DFT results

C14 YMg2 (P63/mmc); DFT-r2SCAN; Y 4d orbital occupancy per atom 2.4; occupied Y 4d band center relative to the Fermi level -1.12 eV
Y₆MnBr₁₀ (P1̄); r²SCAN+rVV10; average volume per atom 30.5 Å³/atom